Relaxed structures from a DFT study of interstitial F at the (101) twin boundary in MnP-type NiSi

They can include metastable forms and reference structures, such as a clean host or a free molecule. Learned potentials proposed many of the starting structures, and made any amorphous part.

A periodic cell (1 F, 112 Ni and 112 Si atoms), relaxed in r2SCAN with the first 40 atoms held:
225
Lattice="6.6893 7.5588 0 -6.6893 7.5588 0 0 0 26.6576" pbc="T T T"
Si -4.18 5.128 0.208
Si 2.509 5.129 0.208
Si -0.836 4.463 0.3
Ni -2.244 6.385 0.345
Ni 0.572 6.385 0.345
Ni 4.445 6.385 0.345
Si -0.836 12.023 0.3
Ni 0.572 13.943 0.345
Ni -2.636 4.137 1.7
Ni 0.964 4.137 1.699
Ni -2.636 11.696 1.7
Ni 0.964 11.696 1.699
Si 0.841 1.821 1.822
Ni -4.182 7.773 1.778
Ni 2.507 7.773 1.778
Si -2.514 9.378 1.822
Si 0.841 9.38 1.822
Si 4.175 9.378 1.822
Ni -0.835 7.816 1.908
Ni 5.854 7.816 1.908
Ni -0.835 4.036 24.75
Ni -0.835 11.595 24.75
Si -2.514 5.599 24.836
Si 0.841 5.6 24.835
Si 4.175 5.599 24.836
Si 0.841 13.159 24.835
Ni 2.507 3.994 24.88
Ni 2.507 11.553 24.88
Ni -5.725 7.917 24.958
Ni -2.636 7.916 24.958
Ni 0.964 7.916 24.958
Ni 4.053 7.916 24.958
Ni -2.244 2.605 26.313
Ni 0.572 2.605 26.313
Ni -2.244 10.165 26.313
Ni 0.572 10.164 26.313
Si -0.836 8.243 26.357
Si 5.853 8.243 26.357
Si -4.18 8.908 26.449
Si 2.509 8.908 26.449
Si -2.513 6.307 2.579
Si 0.829 6.307 2.579
Si 4.185 6.308 2.582
Si 0.829 13.864 2.582
Si -0.84 4.376 3.18
Si -0.839 11.937 3.194
Si 2.509 4.418 3.303
Si 2.504 11.973 3.311
Si -4.182 8.873 3.819
Si 2.498 8.877 3.818
Si -0.838 1.318 3.875
Si -0.845 8.875 3.872
Ni -2.51 2.88 4.009
Ni 0.831 2.882 4.006
Ni -2.509 10.44 4.016
Ni 0.821 10.441 4.018
Ni -4.189 6.62 4.128
Ni -0.845 6.585 4.125
Ni 2.505 6.623 4.121
Ni -0.837 14.147 4.138
Ni -5.843 8.235 5.439
Ni -2.519 8.239 5.444
Ni 0.825 8.243 5.439
Ni 4.163 8.241 5.433
Ni -0.841 4.385 5.479
Ni 2.503 4.39 5.522
Ni -0.842 11.958 5.505
Ni 2.497 11.952 5.537
Si -2.513 5.971 5.668
Si 0.826 5.973 5.655
Si 4.176 5.978 5.676
Si 0.83 13.538 5.698
Si -2.52 2.886 6.273
Si 0.835 2.881 6.268
Si -2.512 10.449 6.281
Si 0.813 10.454 6.287
Si -4.186 8.527 7.019
Si -0.85 8.54 7.014
Si 2.494 8.54 7
Si 5.85 8.506 6.981
Si -0.843 5.421 7.603
Si 2.495 5.441 7.608
Si -4.201 5.438 7.651
Ni 0.815 7.029 7.748
Si -0.85 13.002 7.667
Ni -0.84 3.162 7.82
Ni 2.505 3.175 7.847
Ni -5.855 7.011 7.815
Ni -2.511 7.021 7.769
Ni 4.154 7.023 7.772
Ni 2.49 10.739 7.849
Ni -0.857 10.748 7.866
Ni -2.508 4.81 9.149
Ni 0.844 4.801 9.141
Ni -0.847 0.973 9.215
Ni 4.122 4.82 9.188
Ni 0.825 12.387 9.242
Ni -4.162 8.535 9.28
Ni -0.85 8.583 9.283
Ni 2.459 8.567 9.257
Si 0.83 2.51 9.397
Si 4.177 10.082 9.397
Si -2.529 10.127 9.48
Si 0.817 10.135 9.457
Si -2.48 7.021 10.018
Si 0.798 7.013 9.981
Si 4.086 7.052 10.032
Si -5.83 7.017 10.1
Si -0.827 5.126 10.7
Si -4.112 5.123 10.776
Si 2.462 5.13 10.77
Si -0.944 12.739 10.784
Si -0.842 2.043 11.426
Ni -2.463 3.591 11.375
Ni 0.8 3.577 11.367
Ni 5.792 7.394 11.44
Si -4.189 9.595 11.508
Si 2.529 9.62 11.508
Ni -2.517 11.212 11.495
Ni 0.838 11.179 11.479
Ni -4.1 7.289 11.585
Ni -0.815 7.312 11.552
Ni 2.374 7.325 11.556
Si -0.848 9.624 11.56
Si 4.166 6.964 12.905
F 0.516 12.958 12.932
Ni -3.713 4.908 13.044
Ni -0.778 4.941 12.967
Ni 2.096 4.915 12.979
Si -5.915 7.084 12.952
Si -2.429 6.788 13.09
Si 0.769 6.783 13.106
Si 0.822 2.933 13.515
Si -2.479 2.979 13.533
Si 0.882 10.121 13.536
Si -2.492 10.257 13.537
Ni -0.879 1.151 13.636
Ni -0.858 8.624 13.711
Ni -4.211 8.692 13.677
Ni 2.674 8.68 13.667
Ni 4.299 4.943 13.907
Ni 2.459 10.938 15.035
Ni -0.821 3.4 15.054
Ni 2.533 3.381 15.055
Ni -0.784 10.89 15.091
Si -4.199 5.699 15.189
Si -0.833 5.726 15.162
Si 2.513 5.68 15.196
Ni 4.255 7.212 15.174
Ni -5.891 7.279 15.206
Ni -2.519 7.311 15.239
Ni 0.875 7.309 15.236
Si -0.766 13.166 15.32
Si -0.835 1.246 15.906
Si -4.194 8.78 15.933
Si 2.568 8.754 15.914
Si -0.823 8.755 15.972
Si -2.519 3.132 16.585
Si 0.849 3.142 16.595
Si -2.487 10.677 16.619
Si 0.858 10.666 16.631
Si -2.519 6.212 17.198
Si 0.851 6.202 17.214
Si 4.206 6.197 17.246
Si 0.852 13.776 17.239
Ni 2.521 4.642 17.39
Ni -0.841 4.657 17.364
Ni -0.806 12.178 17.444
Ni 2.516 12.201 17.39
Ni -5.859 8.491 17.479
Ni -2.516 8.482 17.507
Ni 0.876 8.476 17.498
Ni 4.208 8.468 17.473
Ni -4.175 6.875 18.816
Ni -0.834 6.868 18.799
Ni 2.526 6.87 18.812
Ni 5.864 6.873 18.835
Ni -2.503 3.17 18.862
Ni 0.834 3.164 18.859
Ni -2.5 10.718 18.881
Ni 0.852 10.71 18.884
Si -0.833 1.577 19.032
Si -4.185 9.145 19.023
Si -0.825 9.129 19.033
Si 2.532 9.136 19.024
Si -0.831 4.673 19.637
Si 2.512 4.671 19.65
Si -0.825 12.22 19.691
Si 2.517 12.235 19.653
Si -2.498 6.61 20.373
Si 0.838 6.608 20.368
Si 4.192 6.599 20.381
Si 0.842 14.161 20.385
Si 0.839 2.145 20.98
Si -2.501 9.696 20.99
Si 0.843 9.694 20.991
Si 4.19 9.703 20.977
Ni -4.179 8.119 21.128
Ni 2.52 8.113 21.127
Ni -2.502 4.408 21.212
Ni 0.84 4.407 21.21
Ni -0.83 8.115 21.17
Ni 5.86 8.123 21.172
Ni -2.517 11.959 21.226
Ni 0.858 11.959 21.229
Ni -0.835 2.78 22.523
Ni -0.832 10.34 22.528
Ni -4.182 10.376 22.531
Ni 2.515 10.373 22.53
Ni -5.853 6.633 22.646
Ni -2.5 6.632 22.637
Ni 0.833 6.633 22.636
Ni 4.186 6.63 22.643
Si -4.173 5.07 22.835
Si -0.833 5.071 22.776
Si 2.506 5.07 22.834
Si -0.833 12.63 22.778
Si -4.179 8.175 23.35
Si 2.51 8.173 23.349
Si -0.835 8.139 23.472
Si 5.853 8.139 23.472
Si 0.833 2.52 24.076
Si -2.505 10.079 24.075
Si 0.836 10.078 24.075
Si 4.185 10.079 24.077

A slab (1 F, 112 Ni and 112 Si atoms), relaxed in r2SCAN with the first 40 atoms held:
225
Lattice="6.6893 7.5588 0 -6.6893 7.5588 0 0 0 38.27" pbc="T T F"
Ni -0.835 4.032 16.086
Ni -0.835 11.591 16.086
Ni 2.51 3.987 16.232
Si -2.513 5.596 16.167
Si 0.843 5.596 16.166
Si 4.176 5.596 16.167
Ni 2.51 11.546 16.232
Si 0.843 13.155 16.166
Ni -5.717 7.916 16.297
Ni -2.641 7.917 16.297
Ni 0.972 7.916 16.297
Ni 4.048 7.916 16.297
Ni -2.233 2.606 17.647
Ni 0.563 2.605 17.648
Ni -2.233 10.165 17.647
Ni 0.563 10.163 17.648
Si -0.835 8.24 17.679
Si 5.854 8.24 17.679
Si -4.179 8.942 17.774
Si 2.51 8.942 17.774
Si -4.178 5.164 18.203
Si 2.511 5.164 18.203
Si -0.835 4.461 18.295
Ni -2.232 6.383 18.331
Ni 0.562 6.382 18.329
Ni 4.457 6.383 18.331
Si -0.835 12.02 18.295
Ni 0.562 13.941 18.329
Ni -2.638 4.144 19.686
Ni 0.971 4.143 19.681
Ni -2.638 11.704 19.686
Ni 0.971 11.702 19.681
Si 0.845 1.825 19.814
Ni -4.18 7.777 19.752
Ni 2.509 7.777 19.752
Si -2.514 9.383 19.81
Si 0.845 9.383 19.814
Si 4.175 9.383 19.81
Ni -0.833 7.823 19.89
Ni 5.856 7.823 19.89
Ni -0.835 3.484 6.494
Ni 2.51 3.48 6.497
Si -4.181 5.72 6.549
Si 2.512 5.721 6.549
Ni -5.851 7.279 6.548
Ni -2.513 7.28 6.549
Ni 0.843 7.28 6.548
Ni 4.182 7.279 6.549
Ni -0.835 11.039 6.494
Ni 2.509 11.039 6.497
Si -0.835 5.727 6.551
Si -0.835 13.281 6.55
Si -0.835 1.275 7.085
Si -4.182 8.832 7.094
Si -0.836 8.83 7.087
Si 2.511 8.832 7.095
Si -2.506 3.148 7.881
Si 0.835 3.148 7.88
Si -2.506 10.706 7.881
Si 0.836 10.705 7.88
Si -2.507 6.268 8.539
Si 0.838 6.268 8.539
Si 4.184 6.268 8.539
Si 0.836 13.827 8.539
Ni -0.835 4.717 8.749
Ni 2.51 4.717 8.748
Ni -0.834 12.274 8.749
Ni 2.509 12.275 8.748
Ni 0.831 0.975 8.789
Ni -2.503 8.533 8.789
Ni 0.832 8.533 8.789
Ni 4.188 8.533 8.788
Ni -4.181 6.922 10.15
Ni 2.51 6.922 10.15
Ni -2.508 3.211 10.178
Ni 0.836 3.211 10.178
Ni -0.835 6.919 10.156
Ni 5.854 6.919 10.156
Ni -2.508 10.769 10.178
Ni 0.836 10.769 10.178
Si -0.837 1.619 10.32
Si -4.182 9.183 10.304
Si -0.837 9.178 10.319
Si 2.509 9.183 10.303
Si -0.834 4.714 10.988
Si 2.511 4.719 10.983
Si -0.834 12.272 10.988
Si 2.511 12.278 10.983
Si -5.854 6.637 11.705
Si -2.505 6.638 11.705
Si 0.836 6.638 11.704
Si 4.184 6.638 11.705
Si 0.837 2.176 12.283
Si -2.505 9.734 12.283
Si 0.837 9.735 12.283
Si 4.184 9.734 12.283
Ni -4.18 8.157 12.446
Ni 2.51 8.157 12.445
Ni -0.833 8.156 12.487
Ni 5.856 8.156 12.488
Ni -2.512 4.431 12.55
Ni 0.845 4.431 12.551
Ni -2.512 11.989 12.551
Ni 0.845 11.99 12.551
Ni -0.836 2.787 13.849
Ni -0.836 10.346 13.848
Ni -4.18 10.383 13.854
Ni 2.509 10.383 13.854
Ni -5.858 6.643 13.975
Ni -2.504 6.643 13.975
Ni 0.832 6.643 13.975
Ni 4.186 6.643 13.975
Si -0.835 5.077 14.112
Si -0.835 12.636 14.112
Si -4.18 5.074 14.173
Si 2.51 5.074 14.173
Si -4.18 8.181 14.674
Si 2.51 8.181 14.674
Si -0.835 8.145 14.798
Si 5.854 8.145 14.798
Si 0.835 2.522 15.406
Si -2.506 10.081 15.405
Si 0.835 10.081 15.405
Si 4.183 10.08 15.405
Si -2.504 6.309 20.571
Si 0.834 6.308 20.569
Si 4.185 6.311 20.571
Si 0.834 13.866 20.569
Si -0.832 4.371 21.176
Si -0.833 11.931 21.178
Si 2.509 4.409 21.302
Si 2.507 11.966 21.301
Si -4.178 8.862 21.812
Si 2.508 8.863 21.812
Si -0.832 1.305 21.87
Si -0.835 8.863 21.87
Ni -2.503 2.868 22.006
Ni 0.835 2.869 22.01
Ni -2.503 10.428 22.01
Ni 0.83 10.428 22.01
Ni -4.182 6.612 22.12
Ni -0.833 6.576 22.125
Ni 2.507 6.613 22.122
Ni -0.833 14.136 22.127
Ni -2.512 8.217 23.439
Ni 4.178 8.216 23.435
Ni -0.827 4.375 23.484
Ni 2.509 4.375 23.53
Ni -5.84 8.221 23.45
Ni 0.841 8.22 23.451
Ni -0.83 11.934 23.488
Ni 2.505 11.934 23.526
Si -2.505 5.951 23.666
Si 0.839 5.965 23.684
Si 4.185 5.952 23.67
Si 0.837 13.524 23.685
Si -2.505 2.859 24.269
Si 0.839 2.864 24.283
Si -2.505 10.416 24.276
Si 0.831 10.423 24.283
Si -4.177 8.501 25.028
Si -0.835 8.495 25.023
Si 2.51 8.5 25.017
Si 5.858 8.495 25.012
Si -4.181 5.412 25.631
Si -0.833 5.404 25.617
Si 2.507 5.411 25.64
Si -0.832 12.961 25.626
Ni -0.844 3.146 25.834
Ni -5.854 6.991 25.83
Ni -2.506 6.988 25.764
Ni 0.836 6.992 25.83
Ni 4.184 6.988 25.767
Ni -0.846 10.705 25.848
Ni 2.518 10.708 25.839
Ni 2.521 3.15 25.853
Ni -2.503 4.74 27.176
Ni 4.186 4.736 27.192
Ni 0.83 4.792 27.173
Ni 0.845 12.35 27.173
Ni -4.184 8.495 27.299
Ni -0.828 8.495 27.299
Ni 2.507 8.484 27.285
Ni 5.861 8.484 27.285
Si 0.832 2.499 27.387
Si 0.845 10.057 27.388
Si -2.506 10.064 27.499
Si 4.184 10.061 27.462
Si -2.505 6.94 27.994
Si 4.185 6.939 27.992
Si -5.858 6.991 28.178
Si 0.845 6.992 28.177
Si 2.505 5.046 28.731
Si -4.171 5.06 28.745
Si -0.84 5.06 28.747
Si -0.827 12.604 28.733
Si -0.846 1.974 29.428
Ni 0.814 3.521 29.368
Si 2.522 9.533 29.428
Ni 0.863 11.08 29.368
Si -4.181 9.56 29.454
Si -0.833 9.56 29.454
Ni -2.507 3.602 29.6
Ni -4.003 7.223 29.633
Ni -1.009 7.224 29.633
Ni -2.508 11.173 29.638
Ni 2.723 7.204 29.662
Ni 5.644 7.204 29.663
Ni 2.102 5.017 30.907
Si -2.506 5.846 30.899
Ni -0.425 12.576 30.908
Ni -0.426 5.04 30.962
Si -5.86 6.96 31.035
Si 0.85 6.962 31.033
Ni 2.103 12.598 30.961
Si 4.184 5.967 31.081
Si -2.506 9.569 31.393
Si 4.184 9.562 31.367
Ni -0.412 1.273 31.507
Ni -4.606 8.837 31.523
Ni -0.406 8.835 31.521
Ni 2.089 8.835 31.508
Si 0.818 3.141 31.623
Si 0.854 10.701 31.624
F 4.179 6.37 32.652

A slab (1 F, 112 Ni and 112 Si atoms), relaxed in r2SCAN with the first 40 atoms held:
225
Lattice="6.6893 7.5588 0 -6.6893 7.5588 0 0 0 38.27" pbc="T T F"
Ni -0.835 4.032 16.086
Ni -0.835 11.591 16.086
Ni 2.51 3.987 16.232
Si -2.513 5.596 16.167
Si 0.843 5.596 16.166
Si 4.176 5.596 16.167
Ni 2.51 11.546 16.232
Si 0.843 13.155 16.166
Ni -5.717 7.916 16.297
Ni -2.641 7.917 16.297
Ni 0.972 7.916 16.297
Ni 4.048 7.916 16.297
Ni -2.233 2.606 17.647
Ni 0.563 2.605 17.648
Ni -2.233 10.165 17.647
Ni 0.563 10.163 17.648
Si -0.835 8.24 17.679
Si 5.854 8.24 17.679
Si -4.179 8.942 17.774
Si 2.51 8.942 17.774
Si -4.178 5.164 18.203
Si 2.511 5.164 18.203
Si -0.835 4.461 18.295
Ni -2.232 6.383 18.331
Ni 0.562 6.382 18.329
Ni 4.457 6.383 18.331
Si -0.835 12.02 18.295
Ni 0.562 13.941 18.329
Ni -2.638 4.144 19.686
Ni 0.971 4.143 19.681
Ni -2.638 11.704 19.686
Ni 0.971 11.702 19.681
Si 0.845 1.825 19.814
Ni -4.18 7.777 19.752
Ni 2.509 7.777 19.752
Si -2.514 9.383 19.81
Si 0.845 9.383 19.814
Si 4.175 9.383 19.81
Ni -0.833 7.823 19.89
Ni 5.856 7.823 19.89
Ni -0.837 3.482 6.493
Ni 2.51 3.48 6.496
Si -4.18 5.721 6.548
Si 2.51 5.721 6.548
Ni -5.849 7.279 6.548
Ni -2.511 7.279 6.549
Ni 0.841 7.279 6.548
Ni 4.179 7.279 6.549
Ni -0.837 11.04 6.493
Ni 2.51 11.039 6.496
Si -0.835 5.725 6.551
Si -0.835 13.283 6.55
Si -0.836 1.273 7.085
Si -4.181 8.832 7.094
Si -0.836 8.832 7.086
Si 2.509 8.832 7.094
Si -2.506 3.148 7.881
Si 0.835 3.147 7.879
Si -2.506 10.706 7.881
Si 0.835 10.706 7.879
Si -2.506 6.268 8.539
Si 0.837 6.268 8.538
Si 4.183 6.267 8.539
Si 0.837 13.827 8.538
Ni -0.835 4.716 8.748
Ni 2.51 4.717 8.748
Ni -0.835 12.275 8.749
Ni 2.51 12.276 8.748
Ni 0.831 0.974 8.788
Ni -2.503 8.533 8.788
Ni 0.832 8.533 8.788
Ni 4.187 8.533 8.788
Ni -4.18 6.922 10.15
Ni 2.509 6.922 10.15
Ni -2.508 3.211 10.178
Ni 0.836 3.211 10.177
Ni -0.835 6.919 10.156
Ni 5.854 6.919 10.156
Ni -2.508 10.769 10.178
Ni 0.836 10.77 10.177
Si -0.837 1.619 10.32
Si -4.181 9.183 10.303
Si -0.837 9.178 10.319
Si 2.508 9.183 10.303
Si -0.834 4.713 10.988
Si 2.511 4.719 10.983
Si -0.834 12.272 10.988
Si 2.511 12.278 10.983
Si -5.854 6.637 11.704
Si -2.505 6.638 11.704
Si 0.835 6.638 11.704
Si 4.184 6.638 11.705
Si 0.837 2.176 12.283
Si -2.505 9.734 12.283
Si 0.837 9.735 12.283
Si 4.184 9.734 12.283
Ni -4.18 8.157 12.445
Ni 2.51 8.157 12.445
Ni -0.834 8.155 12.487
Ni 5.856 8.155 12.487
Ni -2.512 4.43 12.55
Ni 0.845 4.431 12.551
Ni -2.512 11.989 12.55
Ni 0.845 11.99 12.551
Ni -0.836 2.787 13.848
Ni -0.836 10.346 13.848
Ni -4.18 10.383 13.854
Ni 2.509 10.383 13.854
Ni -5.858 6.643 13.975
Ni -2.504 6.643 13.975
Ni 0.832 6.643 13.975
Ni 4.186 6.643 13.975
Si -0.836 5.077 14.112
Si -0.835 12.636 14.112
Si -4.18 5.074 14.173
Si 2.51 5.074 14.173
Si -4.18 8.181 14.673
Si 2.51 8.181 14.673
Si -0.835 8.145 14.798
Si 5.854 8.145 14.798
Si 0.834 2.522 15.405
Si -2.506 10.08 15.405
Si 0.835 10.081 15.405
Si 4.183 10.08 15.405
Si -2.507 6.31 20.572
Si 0.837 6.309 20.57
Si 4.188 6.309 20.572
Si 0.831 13.865 20.571
Si -0.834 4.375 21.176
Si -0.834 11.93 21.186
Si 2.509 4.408 21.305
Si 2.509 11.968 21.304
Si -4.186 8.862 21.81
Si 2.516 8.862 21.806
Si -0.833 1.305 21.864
Si -0.835 8.868 21.861
Ni -2.5 2.87 22.006
Ni 0.83 2.87 22.012
Ni -2.506 10.428 22.005
Ni 0.837 10.429 22.004
Ni -4.187 6.612 22.126
Ni -0.834 6.578 22.124
Ni 2.515 6.611 22.124
Ni -0.836 14.133 22.134
Ni -5.858 8.218 23.445
Ni -2.515 8.217 23.427
Ni 0.848 8.215 23.424
Ni 4.19 8.212 23.434
Ni -0.834 4.373 23.487
Ni 2.511 4.376 23.535
Ni -0.833 11.941 23.502
Ni 2.512 11.943 23.535
Si -2.501 5.958 23.674
Si 0.838 5.952 23.672
Si 4.182 5.957 23.698
Si 0.835 13.523 23.696
Si -2.498 2.855 24.271
Si 0.827 2.86 24.284
Si -2.511 10.419 24.271
Si 0.841 10.421 24.269
Si -4.18 8.499 24.994
Si -0.831 8.499 24.97
Si 2.517 8.5 24.977
Si 5.848 8.488 25.03
Si -0.839 5.391 25.634
Si -4.183 5.417 25.657
Si 2.513 5.397 25.671
Si -0.833 12.97 25.66
Ni 2.507 3.144 25.847
Ni -5.853 6.996 25.827
Ni -2.501 6.994 25.781
Ni 0.836 6.983 25.773
Ni 4.177 6.984 25.82
Ni -0.835 10.713 25.827
Ni 2.521 10.716 25.828
Ni -0.846 3.135 25.854
Ni -2.517 4.745 27.207
Ni 0.821 4.727 27.2
Ni -0.823 8.485 27.224
Ni 2.508 8.453 27.222
Ni 0.839 12.341 27.242
Ni 4.207 4.763 27.26
Ni -4.156 8.484 27.252
Ni 5.831 8.478 27.309
Si 0.813 2.473 27.435
Si -2.493 10.079 27.418
Si 0.852 10.08 27.381
Si 4.182 10.062 27.454
Si -2.466 6.95 28.044
Si 0.821 6.916 28.022
Si -5.85 7.01 28.123
Si 4.163 6.966 28.113
Si -0.872 5.009 28.794
Si 2.491 5.014 28.808
Si -4.169 5.108 28.793
Si -0.803 12.645 28.841
Si 2.459 9.408 29.277
Si -4.129 9.501 29.323
Si -0.784 9.49 29.298
Ni 0.795 3.503 29.489
Ni 0.89 11.084 29.546
Si -0.92 1.968 29.566
Ni -2.631 3.504 29.601
Ni 2.413 7.174 29.623
Ni -4.095 7.279 29.605
Ni -0.796 7.26 29.571
Ni -2.484 11.103 29.602
Ni 5.832 7.287 29.679
Ni 3.97 8.741 30.814
Ni 0.96 1.403 30.851
Ni -2.358 8.847 30.872
Ni 0.858 8.947 30.909
Ni -4.24 5.132 30.994
Ni -0.561 5.117 30.98
Ni -0.649 12.686 31.029
Ni 2.238 5.009 31.05
Si 4.122 6.361 31.116
Si -2.411 6.514 31.154
Si -5.785 6.77 31.258
Si 0.823 6.784 31.371
Si 2.509 10.504 31.477
Si -3.764 10.406 31.639
Si -0.746 10.501 31.568
Si 0.622 3.398 31.916
F 0.173 3.35 33.456

A slab (112 Ni and 112 Si atoms), relaxed in r2SCAN with the first 40 atoms held:
224
Lattice="6.6893 7.5588 0 -6.6893 7.5588 0 0 0 38.27" pbc="T T F"
Ni -0.835 4.032 16.086
Ni -0.835 11.591 16.086
Ni 2.51 3.987 16.232
Si -2.513 5.596 16.167
Si 0.843 5.596 16.166
Si 4.176 5.596 16.167
Ni 2.51 11.546 16.232
Si 0.843 13.155 16.166
Ni -5.717 7.916 16.297
Ni -2.641 7.917 16.297
Ni 0.972 7.916 16.297
Ni 4.048 7.916 16.297
Ni -2.233 2.606 17.647
Ni 0.563 2.605 17.648
Ni -2.233 10.165 17.647
Ni 0.563 10.163 17.648
Si -0.835 8.24 17.679
Si 5.854 8.24 17.679
Si -4.179 8.942 17.774
Si 2.51 8.942 17.774
Si -4.178 5.164 18.203
Si 2.511 5.164 18.203
Si -0.835 4.461 18.295
Ni -2.232 6.383 18.331
Ni 0.562 6.382 18.329
Ni 4.457 6.383 18.331
Si -0.835 12.02 18.295
Ni 0.562 13.941 18.329
Ni -2.638 4.144 19.686
Ni 0.971 4.143 19.681
Ni -2.638 11.704 19.686
Ni 0.971 11.702 19.681
Si 0.845 1.825 19.814
Ni -4.18 7.777 19.752
Ni 2.509 7.777 19.752
Si -2.514 9.383 19.81
Si 0.845 9.383 19.814
Si 4.175 9.383 19.81
Ni -0.833 7.823 19.89
Ni 5.856 7.823 19.89
Ni -0.835 3.481 6.493
Ni 2.509 3.479 6.497
Si -4.18 5.72 6.549
Si 2.51 5.72 6.549
Ni -5.849 7.278 6.548
Ni -2.511 7.279 6.549
Ni 0.841 7.279 6.548
Ni 4.179 7.279 6.549
Ni -0.836 11.04 6.493
Ni 2.509 11.038 6.497
Si -0.835 5.724 6.551
Si -0.835 13.282 6.551
Si -0.836 1.272 7.086
Si -4.181 8.831 7.095
Si -0.835 8.831 7.086
Si 2.509 8.831 7.095
Si -2.506 3.147 7.881
Si 0.835 3.146 7.88
Si -2.506 10.706 7.88
Si 0.835 10.705 7.88
Si -2.506 6.267 8.539
Si 0.837 6.267 8.539
Si 4.183 6.267 8.539
Si 0.837 13.826 8.539
Ni -0.835 4.715 8.749
Ni 2.51 4.716 8.748
Ni -0.835 12.274 8.749
Ni 2.51 12.275 8.748
Ni 0.831 0.974 8.789
Ni -2.502 8.532 8.788
Ni 0.832 8.532 8.789
Ni 4.187 8.532 8.789
Ni -4.18 6.921 10.15
Ni 2.509 6.921 10.15
Ni -2.508 3.21 10.178
Ni 0.836 3.21 10.178
Ni -0.835 6.919 10.156
Ni 5.854 6.919 10.156
Ni -2.508 10.769 10.178
Ni 0.836 10.769 10.178
Si -0.837 1.618 10.32
Si -4.181 9.182 10.303
Si -0.837 9.177 10.32
Si 2.508 9.182 10.303
Si -0.834 4.713 10.988
Si 2.511 4.718 10.983
Si -0.834 12.272 10.988
Si 2.511 12.277 10.983
Si -5.854 6.637 11.704
Si -2.505 6.637 11.705
Si 0.835 6.637 11.704
Si 4.184 6.637 11.705
Si 0.837 2.175 12.283
Si -2.505 9.733 12.283
Si 0.837 9.734 12.283
Si 4.184 9.733 12.283
Ni -4.179 8.157 12.445
Ni 2.51 8.157 12.445
Ni -0.834 8.155 12.488
Ni 5.856 8.155 12.488
Ni -2.512 4.43 12.551
Ni 0.845 4.43 12.551
Ni -2.512 11.989 12.551
Ni 0.845 11.989 12.551
Ni -0.836 2.787 13.849
Ni -0.836 10.346 13.848
Ni -4.18 10.383 13.854
Ni 2.509 10.383 13.854
Ni -5.858 6.643 13.975
Ni -2.504 6.643 13.975
Ni 0.832 6.643 13.975
Ni 4.186 6.642 13.975
Si -0.836 5.077 14.112
Si -0.835 12.636 14.112
Si -4.18 5.074 14.173
Si 2.51 5.074 14.173
Si -4.18 8.181 14.673
Si 2.51 8.181 14.674
Si -0.835 8.145 14.798
Si 5.854 8.145 14.798
Si 0.835 2.522 15.405
Si -2.506 10.081 15.405
Si 0.835 10.081 15.405
Si 4.183 10.08 15.405
Si -2.506 6.31 20.572
Si 0.836 6.308 20.57
Si 4.187 6.309 20.572
Si 0.832 13.866 20.571
Si -0.835 4.375 21.177
Si -0.834 11.931 21.184
Si 2.509 4.409 21.306
Si 2.509 11.969 21.304
Si -4.185 8.864 21.809
Si 2.515 8.862 21.806
Si -0.834 1.306 21.863
Si -0.835 8.869 21.861
Ni -2.501 2.87 22.007
Ni 0.83 2.871 22.011
Ni -2.506 10.43 22.004
Ni 0.836 10.43 22.003
Ni -4.185 6.614 22.125
Ni -0.834 6.579 22.125
Ni 2.513 6.611 22.125
Ni -0.836 14.135 22.132
Ni -5.857 8.221 23.443
Ni -2.513 8.219 23.427
Ni 0.847 8.217 23.425
Ni 4.189 8.213 23.435
Ni -0.835 4.375 23.489
Ni 2.51 4.38 23.538
Ni -0.83 11.943 23.498
Ni 2.512 11.944 23.534
Si -2.502 5.96 23.675
Si 0.835 5.955 23.677
Si 4.183 5.958 23.693
Si 0.839 13.525 23.692
Si -2.502 2.857 24.273
Si 0.827 2.863 24.283
Si -2.509 10.422 24.27
Si 0.843 10.421 24.267
Si -4.179 8.503 24.991
Si -0.832 8.502 24.973
Si 2.514 8.5 24.98
Si 5.851 8.491 25.027
Si -0.843 5.393 25.637
Si -0.83 12.975 25.649
Si -4.179 5.414 25.66
Si 2.509 5.404 25.675
Ni 2.509 3.15 25.844
Ni -5.847 6.998 25.819
Ni -2.503 6.995 25.785
Ni 0.829 6.984 25.782
Ni 4.178 6.99 25.812
Ni -0.832 10.717 25.822
Ni 2.518 10.715 25.833
Ni -0.849 3.138 25.852
Ni -2.511 4.748 27.221
Ni 0.812 4.735 27.212
Ni 4.218 4.77 27.241
Ni -4.159 8.486 27.247
Ni -0.83 8.48 27.229
Ni 2.502 8.456 27.225
Ni 0.834 12.338 27.236
Ni 5.84 8.487 27.305
Si 0.819 2.484 27.428
Si -2.489 10.084 27.414
Si 0.839 10.078 27.388
Si 4.182 10.062 27.454
Si 0.803 6.925 28.037
Si -2.477 6.952 28.049
Si -5.852 7.004 28.108
Si 4.171 6.974 28.098
Si -0.87 5.009 28.827
Si 2.51 5.028 28.782
Si -4.178 5.103 28.792
Si -0.807 12.646 28.833
Si 2.452 9.418 29.278
Si -4.132 9.498 29.316
Si -0.806 9.484 29.31
Ni 0.835 3.518 29.492
Ni 0.874 11.083 29.55
Si -0.901 1.985 29.557
Ni -2.636 3.504 29.598
Ni 2.424 7.189 29.6
Ni -4.113 7.278 29.607
Ni -0.826 7.261 29.605
Ni -2.482 11.105 29.59
Ni 5.835 7.294 29.669
Ni 3.983 8.751 30.805
Ni 0.956 1.371 30.855
Ni -2.427 8.874 30.891
Ni 0.856 8.944 30.906
Ni 2.278 5.04 31.005
Ni -4.237 5.125 30.994
Ni -0.629 5.151 31.024
Ni -0.684 12.676 31.022
Si 4.125 6.393 31.107
Si -2.454 6.546 31.197
Si -5.801 6.719 31.215
Si 0.841 6.771 31.345
Si 2.512 10.499 31.485
Si -3.871 10.457 31.617
Si -0.772 10.49 31.573
Si 0.449 3.371 31.834
